* chlorine interstitial (Cl_i) in a-In-Ga-Zn-O with In:Ga:Zn = 2:1:1, charge -1, as a chloride ion, with Cl bonded to Zn at 2.33 Å, Zn at 2.60 Å: r2SCAN (remark: a learned potential made the glass) highest harmonic frequency from a partial Hessian of the defect atoms only 235 1/cm, Bader partial charge on that chlorine -0.67 e
* interstitial Cl in amorphous In-Ga oxide (In:Ga = 1:1), charge -1, as a chloride ion, with Cl bonded to Ga at 2.51 Å, In at 2.74 Å, In at 2.79 Å: r2SCAN (remark: a learned potential made the glass) highest harmonic frequency from a partial Hessian of the defect atoms only 258 1/cm, Bader partial charge on that chlorine -0.70 e
* oxygen interstitial (O_i) in a-In-Ga-Zn-O with In:Ga:Zn = 4:1:1, charge -2, as an oxide ion, with O bonded to In at 2.05 Å, In at 2.08 Å, In at 2.18 Å: r2SCAN (remark: a learned potential made the glass) highest harmonic frequency from a partial Hessian of the defect atoms only 650 1/cm, Bader partial charge on that oxygen -1.31 e
* chlorine incorporated in place of oxygen in a low-density amorphous InGaZnO$_4$ network (mass density 5.24 g/cm³), charge +1, as a chloride ion, with Cl bonded to Ga at 2.23 Å, Zn at 2.50 Å: r2SCAN (remark: a learned potential made the glass) highest harmonic frequency from a partial Hessian of the defect atoms only 282 1/cm, Bader partial charge on that chlorine -0.63 e
* oxygen interstitial (O_i) in a-In-Ga-Zn-O with In:Ga:Zn = 5:1:3, charge -2, as an oxide ion, with O bonded to Zn at 2.08 Å, In at 2.12 Å, In at 2.19 Å, In at 2.20 Å: r2SCAN (remark: a learned potential made the glass) highest harmonic frequency from a partial Hessian of the defect atoms only 550 1/cm, Bader partial charge on that oxygen -1.29 e
* N on O's site in amorphous In-Ga-Zn oxide (In:Ga:Zn = 3:2:1), charge -1, as a nitride ion, with N bonded to Ga at 1.95 Å, In at 2.10 Å, In at 2.12 Å, In at 2.21 Å: r2SCAN (remark: a learned potential made the glass) highest harmonic frequency from a partial Hessian of the defect atoms only 687 1/cm, Bader partial charge on that nitrogen -1.56 e
* F on O's site in amorphous In-Ga-Zn oxide (In:Ga:Zn = 1:4:1), charge +1, as a fluoride ion, with F bonded to Ga at 1.88 Å, Zn at 2.02 Å: r2SCAN (remark: a learned potential made the glass) highest harmonic frequency from a partial Hessian of the defect atoms only 436 1/cm, Bader partial charge on that fluorine -0.78 e
* interstitial O in amorphous In-Ga oxide (In:Ga = 1:2), charge -2, as an oxide ion, with O bonded to Ga at 1.88 Å, In at 2.06 Å, In at 2.06 Å: r2SCAN (remark: a learned potential made the glass) highest harmonic frequency from a partial Hessian of the defect atoms only 657 1/cm, Bader partial charge on that oxygen -1.27 e
* one added water molecule (whole or as two hydroxyls) in amorphous In-Ga-Zn oxide (In:Ga:Zn = 2:1:2), charge 0, as two hydroxyls, with O bonded to Zn at 1.90 Å, In at 2.18 Å, and O bonded to Zn at 2.06 Å, Zn at 2.16 Å, Zn at 2.22 Å: r2SCAN (remark: a learned potential made the glass) highest harmonic frequency from a partial Hessian of the defect atoms only 3666 1/cm, mean q$_{Bader}$ of that O -1.29 e
* N_O in amorphous In-Zn oxide (In:Zn = 5:1), net defect charge -1, nitrogen as nitride, bound to zinc at 1.94 Å and to three indium atoms at 2.15, 2.17 and 2.18 Å: r2SCAN (remark: a learned potential made the glass; in a larger cell the conduction band may take its electrons) highest harmonic frequency from a partial Hessian of the defect atoms only 594 1/cm, Bader partial charge on that nitrogen -1.52 e
* Cl_i defect in amorphous In-Zn oxide, cation ratio In:Zn = 1:1, charge -1, as a chloride ion, with Cl bonded to Zn at 2.33 Å, Zn at 2.61 Å, Zn at 2.72 Å: r2SCAN (remark: a learned potential made the glass) highest harmonic frequency from a partial Hessian of the defect atoms only 231 1/cm, Bader partial charge on that chlorine -0.67 e
* F_O in amorphous In-Ga oxide (In:Ga = 1:5), charge -1, as a fluoride ion, with two electrons trapped near it, with F bonded to Ga at 2.00 Å, Ga at 2.01 Å: r2SCAN (remark: a learned potential made the glass; in a larger cell the conduction band may take its electrons) highest harmonic frequency from a partial Hessian of the defect atoms only 374 1/cm, Bader partial charge on that fluorine -0.81 e